- orthorhombic TbNiC2 [Amm2]: DFT-r2SCAN superconducting temperature at other mu star without 4f moments (0.10) 4.0 K, superconducting temperature at other mu star without 4f moments (0.16) 1.5 K
- CaBe2Ge2-type NdNi2As2: DFT-r2SCAN superconducting temperature at other mu star without 4f moments (0.10) 1.4 K, superconducting temperature at other mu star without 4f moments (0.16) 0.41 K
- rhombohedral HoAu3Al7 [R-3c]: DFT-r2SCAN superconducting temperature at other mu star without 4f moments (0.10) 0.00 K, superconducting temperature at other mu star without 4f moments (0.16) 0.00 K
- tetragonal Tm2Ni2Sn [P4/mbm]: DFT-r2SCAN superconducting temperature at other mu star without 4f moments (0.10) 0.42 K, superconducting temperature at other mu star without 4f moments (0.16) 0.00 K
- antiperovskite Nd3InN [Pm-3m]: DFT-r2SCAN superconducting temperature at other mu star without 4f moments (0.10) 0.00 K, superconducting temperature at other mu star without 4f moments (0.16) 0.00 K
- orthorhombic SmAuAl [Pnma]: DFT-r2SCAN superconducting temperature at other mu star without 4f moments (0.10) 1.7 K, superconducting temperature at other mu star without 4f moments (0.16) 0.56 K
- Pr3NiGa10 [Pmmm]: DFT-r2SCAN superconducting temperature at other mu star without 4f moments (0.10) 0.39 K, superconducting temperature at other mu star without 4f moments (0.16) 0.00 K
- hexagonal ErPdIn [P-62m]: DFT-r2SCAN superconducting temperature at other mu star without 4f moments (0.10) 3.5 K, superconducting temperature at other mu star without 4f moments (0.16) 1.8 K
- orthorhombic NdIrIn2 [Cmcm]: DFT-r2SCAN superconducting temperature at other mu star without 4f moments (0.10) 1.4 K, superconducting temperature at other mu star without 4f moments (0.16) 0.48 K
- hexagonal DyMgIn [P-62m]: DFT-r2SCAN superconducting temperature at other mu star without 4f moments (0.10) 0.00 K, superconducting temperature at other mu star without 4f moments (0.16) 0.00 K
- orthorhombic Tm2AlSi2 [Immm]: DFT-r2SCAN superconducting temperature at other mu star without 4f moments (0.10) 1.8 K, superconducting temperature at other mu star without 4f moments (0.16) 0.40 K
- orthorhombic Tm2NiSn6 [Cmmm]: DFT-r2SCAN superconducting temperature at other mu star without 4f moments (0.10) 0.00 K, superconducting temperature at other mu star without 4f moments (0.16) 0.00 K
- orthorhombic ErNiAl4 [Cmcm]: DFT-r2SCAN superconducting temperature at other mu star without 4f moments (0.10) 0.30 K, superconducting temperature at other mu star without 4f moments (0.16) 0.00 K